HSE predicts that a substitutional magnesium impurity in Si (silicon) (charge 0, spin 1, about C3v symmetry, nucleus: Si with 4 Si at 2.35 to 2.36 Å, 3.69 Å from the atom with the most spin, mean of 6 alike) has a N↑ − N↓ in the atom's Voronoi cell of 0.034 electrons, an atomic s spin population ρ<sub>s</sub> (PAW sphere) of 0.002 electrons, a p-projected spin magnetization within the atom's PAW sphere of 0.014 electrons and a d-orbital spin population in the atom's PAW sphere of 0.001 electrons.

HSE predicts that an interstitial cobalt atom in m-hafnium oxide (charge +2, spin 1/2, about Ci symmetry, nucleus: Hf with 7 O at 2.05 to 2.23 Å and 1 Co at 2.53 Å, 2.53 Å from the atom with the most spin, mean of 2 alike) has a N↑ − N↓ in the atom's Voronoi cell of -0.004 electrons and a d-orbital spin population in the atom's PAW sphere of -0.003 electrons.

r²SCAN on HSE06 geometries gives a fluorine-for-carbon substitution neighboring an interstitial fluorine atom in 4H-silicon carbide (4H polytype, charge +1, spin 1/2, on the quasi-cubic site of C, about C1 symmetry, nucleus: Si with 1 F at 1.76 Å and 3 C at 1.83 to 1.85 Å, 3.51 Å from the atom with the most spin) (remark: probably depends on the cell's size) a N↑ − N↓ in the atom's Voronoi cell of 0.044 electrons.